Within r2SCAN, Mg5Ga in Amm2 is found to have a field gradient Vzz (Ga) of 3.57 ×10²¹ V/m², a field gradient's asymmetry (Ga) of 0.32, a quadrupole coupling size (Ga) of 14.7 MHz and a highest NQR line (Ga) of 7.50 MHz.
the lithium silver scandium fluoride LiAg2ScF6 in No. 14 was studied in r2SCAN, where its field gradient Vzz (Li) equals 0.009 ×10²¹ V/m², its field gradient's asymmetry (Li) equals 0.77, its quadrupole coupling size (Li) equals 0.0090 MHz, its highest NQR line (Li) equals 0.005 MHz, its field gradient Vzz (Ag) equals -2.93 ×10²¹ V/m² and its field gradient's asymmetry (Ag) equals 0.60.
the Ca-La-Al compound CaLa5Al3 in No. 193 was studied in r2SCAN, where its field gradient Vzz (Al) equals 0.22 ×10²¹ V/m², its field gradient's asymmetry (Al) equals 0.96, its quadrupole coupling size (Al) equals 0.778 MHz and its highest NQR line (Al) equals 0.207 MHz.
Within r2SCAN, BaCu12Si6 in R-3m is found to have a field gradient Vzz (Ba) of -13.0 ×10²¹ V/m², a field gradient's asymmetry (Ba) of 0.00, a quadrupole coupling size (Ba) of 74.0 MHz, a highest NQR line (Ba) of 37.0 MHz, a field gradient Vzz (Si) of -2.92 ×10²¹ V/m² and a field gradient's asymmetry (Si) of 0.32.
the Fe-Co-Pt compound Fe2Co5Pt5 in No. 12 was studied in r2SCAN, where its field gradient Vzz (Fe) equals 1.38 ×10²¹ V/m² and its field gradient's asymmetry (Fe) equals 0.43.
Within r2SCAN+U, the lithium cobalt oxide Li4CoO4 in No. 2 is found to have a field gradient Vzz (Co) of -5.51 ×10²¹ V/m², a field gradient's asymmetry (Co) of 0.36, a quadrupole coupling size (Co) of 55.9 MHz and a highest NQR line (Co) of 11.8 MHz.
the yttrium ruthenium antimonide Y5RuSb2 in No. 62 was studied in r2SCAN+rVV10, where its field gradient Vzz (Ru) equals 6.95 ×10²¹ V/m², its field gradient's asymmetry (Ru) equals 0.34, its quadrupole coupling size (Ru) equals 77.3 MHz, its highest NQR line (Ru) equals 22.7 MHz, its field gradient Vzz (Sb) equals -4.07 ×10²¹ V/m² and its field gradient's asymmetry (Sb) equals 1.
Within r2SCAN, Y2Cu7Zn3 in P2/m is found to have a field gradient Vzz (Y) of 5.12 ×10²¹ V/m² and a field gradient's asymmetry (Y) of 0.19.
Within r2SCAN, the strontium palladium zinc germanide Sr2PdZn4Ge3 in No. 115 is found to have a field gradient Vzz (Sr) of 1.38 ×10²¹ V/m², a field gradient's asymmetry (Sr) of 0.28, a quadrupole coupling size (Sr) of 10.2 MHz, a highest NQR line (Sr) of 1.69 MHz, a field gradient Vzz (Pd) of 8.00 ×10²¹ V/m² and a field gradient's asymmetry (Pd) of 0.00.
the Ti-Nb-Mo compound Ti2Nb3Mo4 in No. 164 was studied in r2SCAN, where its field gradient Vzz (Ti) equals 0.27 ×10²¹ V/m², its field gradient's asymmetry (Ti) equals 0.00, its quadrupole coupling size (Ti) equals 1.61 MHz and its highest NQR line (Ti) equals 0.345 MHz.
the cesium lithium uranium chloride CsLiUCl5 in No. 15 was studied in r2SCAN+U, where its field gradient Vzz (Cs) equals 7.93 ×10²¹ V/m², its field gradient's asymmetry (Cs) equals 0.07, its quadrupole coupling size (Cs) equals 0.658 MHz, its highest NQR line (Cs) equals 0.141 MHz, its field gradient Vzz (Li) equals -0.021 ×10²¹ V/m² and its field gradient's asymmetry (Li) equals 0.92.
Within r2SCAN+U, the vanadium oxide VO2 in No. 29 is found to have a field gradient Vzz (V) of 3.89 ×10²¹ V/m², a field gradient's asymmetry (V) of 0.73, a quadrupole coupling size (V) of 4.89 MHz and a highest NQR line (V) of 0.987 MHz.
Within r2SCAN+U, Ca2MgFeSi4O12 in C2 is found to have a field gradient Vzz (Mg) of 0.44 ×10²¹ V/m², a field gradient's asymmetry (Mg) of 0.25, a quadrupole coupling size (Mg) of 2.13 MHz, a highest NQR line (Mg) of 0.632 MHz, a field gradient Vzz (Fe) of 20.0 ×10²¹ V/m² and a field gradient's asymmetry (Fe) of 0.14.
Within r2SCAN, the zirconium ruthenium silicide ZrRu2Si2 in No. 139 is found to have a field gradient Vzz (Zr) of -9.05 ×10²¹ V/m², a field gradient's asymmetry (Zr) of 0.00, a quadrupole coupling size (Zr) of 38.5 MHz, a highest NQR line (Zr) of 11.6 MHz, a field gradient Vzz (Ru) of 5.66 ×10²¹ V/m² and a field gradient's asymmetry (Ru) of 0.00.
the Ca-Mg-Rh compound CaMg4Rh in No. 51 was studied in r2SCAN, where its field gradient Vzz (Ca) equals 1.83 ×10²¹ V/m², its field gradient's asymmetry (Ca) equals 0.58, its quadrupole coupling size (Ca) equals 1.80 MHz, its highest NQR line (Ca) equals 0.373 MHz, its field gradient Vzz (Rh) equals -2.88 ×10²¹ V/m² and its field gradient's asymmetry (Rh) equals 0.13.
the strontium aluminum tungsten oxide Sr3Al2WO9 in No. 164 was studied in r2SCAN, where its field gradient Vzz (Al) equals 0.61 ×10²¹ V/m², its field gradient's asymmetry (Al) equals 0.00, its quadrupole coupling size (Al) equals 2.16 MHz, its highest NQR line (Al) equals 0.647 MHz, its field gradient Vzz (W) equals 0.59 ×10²¹ V/m² and its field gradient's asymmetry (W) equals 0.00.
Ag2InGaO4 in P-3m1 was studied in r2SCAN, where its field gradient Vzz (Ag) equals -18.6 ×10²¹ V/m², its field gradient's asymmetry (Ag) equals 0.00, its field gradient Vzz (In) equals 2.94 ×10²¹ V/m², its field gradient's asymmetry (In) equals 0.00, its quadrupole coupling size (In) equals 54.8 MHz and its highest NQR line (In) equals 9.13 MHz.
Within r2SCAN, the Y-Pd-Cu compound Y4Pd3Cu in No. 25 is found to have a field gradient Vzz (Cu) of -3.99 ×10²¹ V/m², a field gradient's asymmetry (Cu) of 0.37, a quadrupole coupling size (Cu) of 21.2 MHz and a highest NQR line (Cu) of 10.8 MHz.
the thallium bismuth vanadium chloride TlBiVCl6 in No. 163 was studied in r2SCAN+U+rVV10, where its field gradient Vzz (V) equals 0.129 ×10²¹ V/m², its field gradient's asymmetry (V) equals 0.01, its quadrupole coupling size (V) equals 0.162 MHz, its highest NQR line (V) equals 0.035 MHz, its field gradient Vzz (Cl) equals -8.24 ×10²¹ V/m² and its field gradient's asymmetry (Cl) equals 0.68.
Ag2Cu2AsO6 in C2/m was studied in r2SCAN+U, where its field gradient Vzz (Ag) equals -11.2 ×10²¹ V/m², its field gradient's asymmetry (Ag) equals 0.39, its field gradient Vzz (Cu) equals -15.0 ×10²¹ V/m², its field gradient's asymmetry (Cu) equals 0.17, its quadrupole coupling size (Cu) equals 80.0 MHz and its highest NQR line (Cu) equals 40.2 MHz.
Within r2SCAN, pyrite-type SnN2 is found to have a field gradient Vzz (Sn) of 0.54 ×10²¹ V/m², a field gradient's asymmetry (Sn) of 0.00, a field gradient Vzz (N) of 8.81 ×10²¹ V/m², a field gradient's asymmetry (N) of 0.00, a quadrupole coupling size (N) of 4.35 MHz and a highest NQR line (N) of 3.26 MHz.
Within r2SCAN, the Ca-Y-Cu compound CaYCu in No. 107 is found to have a field gradient Vzz (Cu) of 0.19 ×10²¹ V/m², a field gradient's asymmetry (Cu) of 0.00, a quadrupole coupling size (Cu) of 1.00 MHz and a highest NQR line (Cu) of 0.501 MHz.
C1 In2 N1 Nb4 in No. 164 was studied in r2SCAN, where its field gradient Vzz (N) equals -0.02 ×10²¹ V/m².
Within r2SCAN, the Y-Zr-Zn compound YZr2Zn6 in No. 191 is found to have a field gradient Vzz (Zn) of 6.07 ×10²¹ V/m², a field gradient's asymmetry (Zn) of 0.13, a quadrupole coupling size (Zn) of 17.9 MHz and a highest NQR line (Zn) of 5.36 MHz.